First-principles data

PW91 gives Pd4ZrCaP4 (No. 12) (biaxially strained by +1% in the (100) plane, cell otherwise fixed) a density of states within about 0.2 eV of the Fermi level of 0.350 states/eV per atom. HSE06@PBE predicts that Cd2SSe (No. 24) ((001) plane strained biaxially by -1%) (remark: doubtful: the k-mesh, or the interpolation on it, may be too coarse) has a computed smallest direct gap of 1.611 eV. DFT (PBEsol) gives BiFeSrBaO6 (No. 216) ((001) plane strained biaxially by +1.2%) (remark: not the ground state) a largest spin moment on one atom of 2.481 μB, an energy relative to the unstrained cell of 3.131 meV/atom and a mean in-plane stress, positive in tension of 3.275 GPa. DFT (PBE) gives W4Ta (No. 166) a volume of 16 Å³/atom. GFN1-xTB (tight binding) gives In2Ga2P3As (R3m) (+2% uniaxial strain along [0001]) an energy relative to the unstrained cell of 3.183 meV/atom and a uniaxial stress, positive in tension of 2.107 GPa. DFT (PBEsol) predicts that 21R-carborundum ([1-100] axis strained uniaxially by -0.75%) has a hole mass (harmonic mean over directions) of 0.677 m_e, an energy relative to the unstrained cell of 0.861 meV/atom and a uniaxial stress, positive in tension of -3.498 GPa. As measured, unstrained SiC (α, P63mc) has a hole mass of 1 m_e (weighted average). WC gives Cs2LiSbI6 (Fm-3m) (at 3 GPa) (remark: without LO-TO splitting) a top optical phonon of 313 cm-1. DFT (PBEsol) gives zinc-blende hafnium(IV) carbide (uniaxially strained by +2.4% along [111], zero transverse strain) a lowest optical phonon at the zone centre (negative if imaginary) of 539.7 cm⁻¹. SCAN predicts that RbCuMnN2 (P-4m2) has a density of states within about 0.2 eV of the Fermi level of 0.325 states/eV per atom, a spin polarisation near the Fermi level of 99.99 % and a largest spin moment on one atom of 3.399 μB. DFT (PBEsol) predicts that BeCd2HgSe4 (Pm) has a hole mass (harmonic mean over directions) of 0.123 m_e. r²SCAN+rVV10 predicts that W2SSeTe2 (No. 156) (under an applied pressure of 1 GPa) has a mean electron mass of 0.48 m_e. SevenNet-l3i5 (machine-learned potential) predicts that a 2D form of SnTiSe4 (isotropic in-plane strain of +1.6%) has an energy relative to the unstrained cell of 3.774 meV/atom and a mean in-plane stress, positive in tension of 0.887 N/m.